Ba2HfZrO6 (P4/mmm), neutral Zr vacancy, 40-atom cell by WC (remark: doubtful: the moment doesn't fit the electron count, so bands are partly filled on this k-mesh) → total spin magnetic moment of the cell 3.771 Bohr magnetons, maximum spin magnetic moment on a single atom 0.448 Bohr magnetons
Bi₂Te₃, antimony-on-tellurium substitution (6-fold site) in a sheet, 1 of 21 replaced by optB86b-vdW (remark: doubtful) → total spin magnetic moment of the cell 0.498 Bohr magnetons, maximum spin magnetic moment on a single atom 0.065 Bohr magnetons
MoSeTe₃Ti (P3m1), neutral molybdenum-on-titanium antisite, supercell size: 24 atoms by LDA (remark: doubtful) → total spin magnetic moment of the cell 0.294 Bohr magnetons, maximum spin magnetic moment on a single atom 0.156 Bohr magnetons
ordered Sn₀.₇₅Si₀.₂₅O₂ (Cmmm), neutral tin vacancy (site 1 of 2), supercell size: 24 atoms by PBE+D3 → total spin magnetic moment of the cell 3.98 Bohr magnetons, maximum spin magnetic moment on a single atom 0.725 Bohr magnetons
orthorhombic perovskite LaO₃Sc, neutral scandium vacancy, supercell size: 40 atoms by r²SCAN → total spin magnetic moment of the cell 3 Bohr magnetons, maximum spin magnetic moment on a single atom 0.309 Bohr magnetons
Na2S (Pnma), Cd substituting for Na (3-fold site), 1 in 16 by GGA-PBEsol (remark: doubtful: the moment doesn't fit the electron count, so bands are partly filled on this k-mesh) → total spin magnetic moment of the cell 0.628 Bohr magnetons, maximum spin magnetic moment on a single atom 0.098 Bohr magnetons
Ge₂Si₃Sn (P3m1), phosphorus-on-germanium substitution (next to 4 Si), (0001) biaxial strain ε∥ = +1% (ordered-cell indexing), 1 of 8 sublattice sites by WC (remark: doubtful) → total spin magnetic moment of the cell 0.316 Bohr magnetons, maximum spin magnetic moment on a single atom 0.016 Bohr magnetons
Al₂GaN₃ (Cmc2₁), neutral nitrogen vacancy (next to 4 Al), supercell size: 24 atoms by LDA (remark: doubtful) → total spin magnetic moment of the cell 0.123 Bohr magnetons, maximum spin magnetic moment on a single atom 0.005 Bohr magnetons
InN₆Sc₅ (Cmmm), neutral scandium vacancy (site 3 of 3), supercell size: 24 atoms by r2SCAN0 (remark: doubtful) → total spin magnetic moment of the cell 1 Bohr magnetons
Mg₂SSe₂Zn (I4̄m2), arsenic-on-zinc substitution, 20% As substitution by WC → total spin magnetic moment of the cell 1 Bohr magnetons, maximum spin magnetic moment on a single atom 0.545 Bohr magnetons
Sc2O3 (R-3c), As substituting for O, 1 in 24 by r²SCAN → total spin magnetic moment of the cell 1 Bohr magnetons, maximum spin magnetic moment on a single atom 0.324 Bohr magnetons
B3 MgTe, neutral copper in an interstitial position, supercell size: 32 atoms by LAK (remark: doubtful) → total spin magnetic moment of the cell 1.002 Bohr magnetons
In3Ga2AlN6 (Cm), Hg substituting for Ga (site 1 of 2), 1 in 6 by r2SCAN+rVV10 → total spin magnetic moment of the cell 1 Bohr magnetons, maximum spin magnetic moment on a single atom 0.222 Bohr magnetons
AlInO₃ (P6₃/mmc), neutral aluminum vacancy, supercell size: 30 atoms by PBE+D3(BJ) → total spin magnetic moment of the cell 3 Bohr magnetons, maximum spin magnetic moment on a single atom 0.342 Bohr magnetons
Ga2AlN3 (Cm), C substituting for N (site 4 of 6), 8.33% C by GGA-PBE (remark: doubtful) → total spin magnetic moment of the cell 0.125 Bohr magnetons, maximum spin magnetic moment on a single atom 0.062 Bohr magnetons
rutile O₂Ti, nitrogen-on-oxygen substitution, doped at 1 in 16, biaxially strained by -1.2% in the (001) plane by revPBE → total spin magnetic moment of the cell 1 Bohr magnetons, maximum spin magnetic moment on a single atom 0.705 Bohr magnetons